Relaxed structures from a DFT study of SiHCl3 adsorbed on Co/Si-terminated CoSi(100) precovered with 8.5 Cl per nm²

They can include metastable forms and reference structures, such as a clean host or a free molecule. Learned potentials proposed many of the starting structures, and made any amorphous part.

A slab (Cl13Co48HSi49), relaxed in rev-vdW-DF2 with the first 48 atoms held:
111
Lattice="12.4992 0 0 -3.1248 9.3744 0 0 0 27.5" pbc="T T F"
Co 0 2.219 6
Co 6.25 2.219 6
Co 3.125 5.344 6
Co 9.374 5.344 6
Co 0 8.469 6
Co 6.25 8.469 6
Si 0.983 0 6.055
Si 7.232 0 6.055
Si 4.107 3.125 6.055
Si 10.357 3.125 6.055
Si 0.983 6.25 6.055
Si 7.232 6.25 6.055
Si 4.687 0.58 6.874
Si 10.937 0.58 6.874
Co 2.468 1.562 6.929
Co 8.718 1.562 6.929
Si 1.562 3.704 6.874
Si 7.812 3.704 6.874
Co -0.657 4.687 6.929
Co 5.593 4.687 6.929
Si -1.562 6.829 6.874
Si 4.687 6.829 6.874
Co 2.468 7.812 6.929
Co 8.718 7.812 6.929
Co 4.687 2.468 8.21
Co 10.937 2.468 8.21
Co 1.562 5.593 8.21
Co 7.812 5.593 8.21
Co -1.562 8.718 8.21
Co 4.687 8.718 8.21
Si 0.58 1.562 8.264
Si 6.829 1.562 8.264
Si 3.704 4.687 8.264
Si 9.954 4.687 8.264
Si 0.58 7.812 8.264
Si 6.829 7.812 8.264
Co 5.344 0 9.138
Co 11.594 0 9.138
Si 3.125 0.983 9.084
Si 9.374 0.983 9.084
Co 2.219 3.125 9.138
Co 8.469 3.125 9.138
Si 0 4.107 9.084
Si 6.25 4.107 9.084
Co -0.906 6.25 9.138
Co 5.344 6.25 9.138
Si 3.125 7.232 9.084
Si 9.374 7.232 9.084
Co 0.006 2.207 10.41
Co 6.255 2.208 10.409
Co 3.148 5.361 10.405
Co 9.398 5.362 10.405
Co -0.001 8.463 10.439
Co 6.25 8.464 10.439
Si 4.106 3.098 10.473
Si 10.356 3.097 10.474
Si 0.989 6.26 10.469
Si 7.239 6.262 10.469
Si -2.143 9.351 10.538
Si 4.107 9.351 10.534
Co 2.481 1.533 11.312
Co 8.731 1.534 11.31
Si 1.585 3.666 11.287
Si 7.835 3.669 11.284
Co -0.64 4.626 11.3
Co 5.608 4.626 11.3
Si -1.529 6.793 11.328
Si 4.72 6.791 11.327
Si 4.635 0.55 11.368
Si 10.885 0.55 11.371
Co 2.507 7.794 11.358
Co 8.758 7.795 11.359
Co 1.579 5.58 12.521
Co 7.828 5.582 12.52
Co 4.75 2.49 12.586
Co 11.003 2.491 12.59
Si 0.631 1.536 12.73
Si 6.878 1.541 12.72
Si 3.688 4.7 12.716
Si 9.939 4.703 12.714
Co -1.6 8.603 12.729
Co 4.646 8.602 12.72
Si 0.623 7.749 12.775
Si 6.871 7.748 12.777
Co 2.252 3.077 13.434
Co 8.501 3.082 13.428
Co -0.878 6.109 13.408
Co 5.37 6.107 13.409
Co 2.227 9.308 13.437
Co 8.476 9.305 13.442
Si 0.138 3.995 13.513
Si 6.387 3.993 13.507
Si 3.144 7.061 13.674
Si 9.393 7.062 13.674
Si 3.66 1.453 14.295
Si 9.914 1.464 14.293
Cl 5.292 9.284 14.841
Cl -0.933 9.257 14.877
Cl -0.519 4.892 15.415
Cl 5.716 4.864 15.415
Cl 11.419 0.641 15.678
Cl 5.192 0.672 15.667
Cl 2.696 2.95 15.691
Cl 8.952 2.953 15.688
Cl 2.779 6.748 15.734
Cl 9.027 6.725 15.729
H 6.262 7.389 16.845
Si 6.019 7.692 18.266
Cl 8.201 0.13 18.426
Cl 4.84 6.234 19.082
Cl 7.806 7.771 19.258

A slab (Cl13Co48HSi49), relaxed in rev-vdW-DF2 with the first 48 atoms held:
111
Lattice="12.4992 0 0 -3.1248 9.3744 0 0 0 27.5" pbc="T T F"
Co 0 2.219 6
Co 6.25 2.219 6
Co 3.125 5.344 6
Co 9.374 5.344 6
Co 0 8.469 6
Co 6.25 8.469 6
Si 0.983 0 6.055
Si 7.232 0 6.055
Si 4.107 3.125 6.055
Si 10.357 3.125 6.055
Si 0.983 6.25 6.055
Si 7.232 6.25 6.055
Si 4.687 0.58 6.874
Si 10.937 0.58 6.874
Co 2.468 1.562 6.929
Co 8.718 1.562 6.929
Si 1.562 3.704 6.874
Si 7.812 3.704 6.874
Co -0.657 4.687 6.929
Co 5.593 4.687 6.929
Si -1.562 6.829 6.874
Si 4.687 6.829 6.874
Co 2.468 7.812 6.929
Co 8.718 7.812 6.929
Co 4.687 2.468 8.21
Co 10.937 2.468 8.21
Co 1.562 5.593 8.21
Co 7.812 5.593 8.21
Co -1.562 8.718 8.21
Co 4.687 8.718 8.21
Si 0.58 1.562 8.264
Si 6.829 1.562 8.264
Si 3.704 4.687 8.264
Si 9.954 4.687 8.264
Si 0.58 7.812 8.264
Si 6.829 7.812 8.264
Co 5.344 0 9.138
Co 11.594 0 9.138
Si 3.125 0.983 9.084
Si 9.374 0.983 9.084
Co 2.219 3.125 9.138
Co 8.469 3.125 9.138
Si 0 4.107 9.084
Si 6.25 4.107 9.084
Co -0.906 6.25 9.138
Co 5.344 6.25 9.138
Si 3.125 7.232 9.084
Si 9.374 7.232 9.084
Si 7.235 0.013 10.446
Co 0.008 2.232 10.434
Co 6.249 2.237 10.432
Co 3.117 5.321 10.409
Co 9.37 5.341 10.441
Co 0.022 8.471 10.394
Co 6.28 8.461 10.401
Si 0.985 0.009 10.468
Si 4.105 3.1 10.521
Si 10.358 3.116 10.52
Si 0.986 6.242 10.462
Si 7.24 6.229 10.506
Si 4.691 0.585 11.302
Si 10.94 0.57 11.323
Co 2.51 1.526 11.34
Co 8.754 1.517 11.334
Co 5.611 4.654 11.342
Si -1.544 6.818 11.286
Si 4.691 6.785 11.275
Co 2.473 7.769 11.28
Si 1.568 3.664 11.35
Si 7.835 3.668 11.36
Co -0.654 4.702 11.365
Co 8.74 7.776 11.362
Co -1.516 8.682 12.526
Co 4.684 8.671 12.475
Co 1.596 5.625 12.578
Si 0.642 1.511 12.739
Si 6.867 1.508 12.742
Co 4.758 2.511 12.736
Co 11.054 2.497 12.662
Si 3.672 4.746 12.695
Co 7.855 5.594 12.697
Si 6.798 7.79 12.707
Si 9.993 4.763 12.758
Si 0.587 7.776 12.752
Co 2.243 9.293 13.318
Co 8.481 9.294 13.432
Co 2.261 3.031 13.526
Co 8.52 2.996 13.497
Si 6.32 4.085 13.541
Co 5.293 6.156 13.497
Si 3.212 7.189 13.525
Si 3.198 0.741 13.616
Si 0.114 4.15 13.574
Si 9.553 7.257 13.607
Si 9.34 0.672 13.66
Co -0.853 6.206 13.685
Cl 10.371 2.88 14.768
H -0.239 7.086 14.758
Cl 4.134 3.097 14.895
Cl 8.313 6.262 15.044
Cl 2.56 8.207 15.336
Cl 0.969 3.217 15.383
Cl 7.219 3.324 15.389
Cl 11.921 0.206 15.537
Cl 8.676 0.282 15.611
Cl 2.789 0.397 15.642
Cl 5.147 6.133 15.662
Si -0.877 6.047 16.149
Cl 1.012 6.024 17.01
Cl 10.751 4.431 17.171
Cl -1.884 7.533 17.173

A slab (Cl13Co48HSi49), relaxed in rev-vdW-DF2 with the first 48 atoms held:
111
Lattice="12.4992 0 0 -3.1248 9.3744 0 0 0 27.5" pbc="T T F"
Co 0 2.219 6
Co 6.25 2.219 6
Co 3.125 5.344 6
Co 9.374 5.344 6
Co 0 8.469 6
Co 6.25 8.469 6
Si 0.983 0 6.055
Si 7.232 0 6.055
Si 4.107 3.125 6.055
Si 10.357 3.125 6.055
Si 0.983 6.25 6.055
Si 7.232 6.25 6.055
Si 4.687 0.58 6.874
Si 10.937 0.58 6.874
Co 2.468 1.562 6.929
Co 8.718 1.562 6.929
Si 1.562 3.704 6.874
Si 7.812 3.704 6.874
Co -0.657 4.687 6.929
Co 5.593 4.687 6.929
Si -1.562 6.829 6.874
Si 4.687 6.829 6.874
Co 2.468 7.812 6.929
Co 8.718 7.812 6.929
Co 4.687 2.468 8.21
Co 10.937 2.468 8.21
Co 1.562 5.593 8.21
Co 7.812 5.593 8.21
Co -1.562 8.718 8.21
Co 4.687 8.718 8.21
Si 0.58 1.562 8.264
Si 6.829 1.562 8.264
Si 3.704 4.687 8.264
Si 9.954 4.687 8.264
Si 0.58 7.812 8.264
Si 6.829 7.812 8.264
Co 5.344 0 9.138
Co 11.594 0 9.138
Si 3.125 0.983 9.084
Si 9.374 0.983 9.084
Co 2.219 3.125 9.138
Co 8.469 3.125 9.138
Si 0 4.107 9.084
Si 6.25 4.107 9.084
Co -0.906 6.25 9.138
Co 5.344 6.25 9.138
Si 3.125 7.232 9.084
Si 9.374 7.232 9.084
Co 0.006 2.207 10.41
Co 6.255 2.207 10.409
Co 3.148 5.361 10.404
Co 9.398 5.362 10.404
Co -0.001 8.463 10.439
Co 6.249 8.464 10.439
Si 4.106 3.098 10.472
Si 10.356 3.098 10.473
Si 0.989 6.261 10.469
Si 7.239 6.261 10.469
Si -2.142 9.351 10.538
Si 4.107 9.351 10.536
Co 2.481 1.533 11.312
Co 8.731 1.533 11.311
Si 1.584 3.666 11.287
Si 7.835 3.667 11.285
Co -0.642 4.626 11.3
Co 5.608 4.626 11.299
Si -1.53 6.793 11.327
Si 4.719 6.793 11.326
Si 4.636 0.551 11.368
Si 10.886 0.551 11.368
Co 2.508 7.794 11.36
Co 8.758 7.794 11.36
Co 1.578 5.58 12.52
Co 7.828 5.58 12.52
Co 4.751 2.491 12.586
Co 11.002 2.493 12.588
Si 0.631 1.537 12.729
Si 6.88 1.537 12.725
Si 3.688 4.7 12.714
Si 9.938 4.7 12.716
Co -1.6 8.602 12.729
Co 4.647 8.602 12.726
Si 0.622 7.748 12.774
Si 6.871 7.749 12.773
Co 2.251 3.077 13.434
Co 8.5 3.077 13.431
Co -0.88 6.109 13.408
Co 5.369 6.111 13.408
Co 2.227 9.309 13.437
Co 8.476 9.308 13.438
Si 0.136 3.995 13.512
Si 6.386 3.992 13.504
Si 3.142 7.061 13.675
Si 9.394 7.061 13.675
Si 3.66 1.453 14.291
Si 9.909 1.452 14.288
Cl -0.932 9.258 14.878
Cl 5.31 9.261 14.867
Cl -0.528 4.892 15.416
Cl 5.712 4.883 15.4
Cl 5.194 0.676 15.668
Cl 11.434 0.662 15.67
Cl 8.944 2.945 15.69
Cl 2.697 2.952 15.691
Cl 2.751 6.736 15.725
Cl 8.994 6.727 15.721
Cl 5.996 7.613 17.996
Cl 7.564 4.749 18.696
Cl 4.229 4.889 18.788
Si 5.954 5.926 19.15
H 6.009 6.304 20.575

A slab (Cl13Co48HSi49), relaxed in rev-vdW-DF2 with the first 48 atoms held:
111
Lattice="12.4992 0 0 -3.1248 9.3744 0 0 0 27.5" pbc="T T F"
Co 0 2.219 6
Co 6.25 2.219 6
Co 3.125 5.344 6
Co 9.374 5.344 6
Co 0 8.469 6
Co 6.25 8.469 6
Si 0.983 0 6.055
Si 7.232 0 6.055
Si 4.107 3.125 6.055
Si 10.357 3.125 6.055
Si 0.983 6.25 6.055
Si 7.232 6.25 6.055
Si 4.687 0.58 6.874
Si 10.937 0.58 6.874
Co 2.468 1.562 6.929
Co 8.718 1.562 6.929
Si 1.562 3.704 6.874
Si 7.812 3.704 6.874
Co -0.657 4.687 6.929
Co 5.593 4.687 6.929
Si -1.562 6.829 6.874
Si 4.687 6.829 6.874
Co 2.468 7.812 6.929
Co 8.718 7.812 6.929
Co 4.687 2.468 8.21
Co 10.937 2.468 8.21
Co 1.562 5.593 8.21
Co 7.812 5.593 8.21
Co -1.562 8.718 8.21
Co 4.687 8.718 8.21
Si 0.58 1.562 8.264
Si 6.829 1.562 8.264
Si 3.704 4.687 8.264
Si 9.954 4.687 8.264
Si 0.58 7.812 8.264
Si 6.829 7.812 8.264
Co 5.344 0 9.138
Co 11.594 0 9.138
Si 3.125 0.983 9.084
Si 9.374 0.983 9.084
Co 2.219 3.125 9.138
Co 8.469 3.125 9.138
Si 0 4.107 9.084
Si 6.25 4.107 9.084
Co -0.906 6.25 9.138
Co 5.344 6.25 9.138
Si 3.125 7.232 9.084
Si 9.374 7.232 9.084
Co 0.006 2.207 10.41
Co 6.255 2.207 10.409
Co 3.148 5.361 10.405
Co 9.398 5.362 10.404
Co -0.001 8.463 10.439
Co 6.249 8.463 10.439
Si 4.106 3.098 10.472
Si 10.356 3.098 10.473
Si 0.99 6.26 10.469
Si 7.239 6.261 10.469
Si -2.143 9.351 10.537
Si 4.107 9.351 10.537
Co 2.481 1.533 11.311
Co 8.731 1.533 11.311
Si 1.585 3.667 11.286
Si 7.834 3.667 11.284
Co -0.641 4.626 11.299
Co 5.608 4.627 11.3
Si -1.53 6.793 11.327
Si 4.72 6.793 11.328
Si 4.636 0.55 11.367
Si 10.885 0.551 11.369
Co 2.508 7.794 11.359
Co 8.758 7.795 11.36
Co 1.578 5.58 12.52
Co 7.827 5.58 12.52
Co 4.751 2.49 12.585
Co 11.002 2.492 12.588
Si 0.631 1.537 12.728
Si 6.879 1.538 12.726
Si 3.688 4.7 12.716
Si 9.938 4.701 12.714
Co -1.601 8.601 12.729
Co 4.648 8.602 12.727
Si 0.622 7.748 12.773
Si 6.872 7.748 12.776
Co 2.25 3.076 13.432
Co 8.501 3.078 13.429
Co -0.879 6.108 13.408
Co 5.368 6.11 13.411
Co 2.226 9.308 13.437
Co 8.477 9.308 13.438
Si 0.136 3.994 13.511
Si 6.385 3.992 13.507
Si 3.143 7.062 13.676
Si 9.393 7.061 13.673
Si 3.654 1.449 14.284
Si 9.913 1.459 14.294
Cl -0.934 9.254 14.877
Cl 5.314 9.265 14.871
Cl -0.527 4.89 15.414
Cl 5.72 4.874 15.409
Cl 5.192 0.674 15.665
Cl 11.435 0.664 15.668
Cl 2.694 2.946 15.688
Cl 8.941 2.957 15.683
Cl 2.75 6.732 15.73
Cl 9.011 6.734 15.724
H 3.855 8.994 17.828
Cl 6.19 7.291 18.003
Si 4.995 8.776 18.74
Cl 9.213 1.127 18.884
Cl 4.302 8.249 20.587

A slab (Cl13Co48HSi49), relaxed in rev-vdW-DF2 with the first 48 atoms held:
111
Lattice="12.4992 0 0 -3.1248 9.3744 0 0 0 27.5" pbc="T T F"
Co 0 2.219 6
Co 6.25 2.219 6
Co 3.125 5.344 6
Co 9.374 5.344 6
Co 0 8.469 6
Co 6.25 8.469 6
Si 0.983 0 6.055
Si 7.232 0 6.055
Si 4.107 3.125 6.055
Si 10.357 3.125 6.055
Si 0.983 6.25 6.055
Si 7.232 6.25 6.055
Si 4.687 0.58 6.874
Si 10.937 0.58 6.874
Co 2.468 1.562 6.929
Co 8.718 1.562 6.929
Si 1.562 3.704 6.874
Si 7.812 3.704 6.874
Co -0.657 4.687 6.929
Co 5.593 4.687 6.929
Si -1.562 6.829 6.874
Si 4.687 6.829 6.874
Co 2.468 7.812 6.929
Co 8.718 7.812 6.929
Co 4.687 2.468 8.21
Co 10.937 2.468 8.21
Co 1.562 5.593 8.21
Co 7.812 5.593 8.21
Co -1.562 8.718 8.21
Co 4.687 8.718 8.21
Si 0.58 1.562 8.264
Si 6.829 1.562 8.264
Si 3.704 4.687 8.264
Si 9.954 4.687 8.264
Si 0.58 7.812 8.264
Si 6.829 7.812 8.264
Co 5.344 0 9.138
Co 11.594 0 9.138
Si 3.125 0.983 9.084
Si 9.374 0.983 9.084
Co 2.219 3.125 9.138
Co 8.469 3.125 9.138
Si 0 4.107 9.084
Si 6.25 4.107 9.084
Co -0.906 6.25 9.138
Co 5.344 6.25 9.138
Si 3.125 7.232 9.084
Si 9.374 7.232 9.084
Co 0.006 2.207 10.41
Co 6.255 2.206 10.409
Co 3.148 5.361 10.405
Co 9.398 5.362 10.404
Co -0.001 8.463 10.439
Co 6.248 8.463 10.439
Si 4.106 3.098 10.473
Si 10.356 3.098 10.472
Si 0.99 6.261 10.47
Si 7.239 6.262 10.469
Si -2.143 9.351 10.538
Si 4.107 9.35 10.538
Co 2.481 1.533 11.311
Co 8.731 1.534 11.311
Si 1.585 3.666 11.287
Si 7.834 3.668 11.283
Co -0.641 4.627 11.299
Co 5.607 4.626 11.299
Si -1.53 6.793 11.327
Si 4.72 6.793 11.328
Si 4.636 0.55 11.368
Si 10.885 0.552 11.367
Co 2.509 7.794 11.36
Co 8.757 7.795 11.361
Co 1.578 5.58 12.521
Co 7.827 5.58 12.519
Co 4.75 2.49 12.586
Co 11.001 2.493 12.586
Si 0.631 1.537 12.728
Si 6.879 1.536 12.726
Si 3.688 4.699 12.716
Si 9.938 4.701 12.713
Co -1.602 8.601 12.73
Co 4.649 8.603 12.73
Si 0.621 7.748 12.774
Si 6.87 7.748 12.777
Co 2.25 3.075 13.434
Co 8.501 3.077 13.427
Co -0.881 6.108 13.409
Co 5.369 6.108 13.409
Co 2.226 9.307 13.438
Co 8.476 9.309 13.436
Si 0.135 3.995 13.511
Si 6.385 3.991 13.504
Si 3.144 7.061 13.676
Si 9.392 7.06 13.674
Si 3.658 1.449 14.289
Si 9.905 1.454 14.287
Cl -0.935 9.255 14.879
Cl 5.312 9.266 14.877
Cl -0.529 4.892 15.415
Cl 5.72 4.871 15.41
Cl 5.193 0.671 15.668
Cl 11.438 0.672 15.662
Cl 2.693 2.946 15.691
Cl 8.945 2.966 15.677
Cl 2.75 6.733 15.727
Cl 8.995 6.737 15.723
Cl 5.872 7.243 18.006
Cl 9.16 1.11 18.755
Cl 8.746 8.56 19.096
Si 6.709 8.619 19.261
H 6.323 8.32 20.653
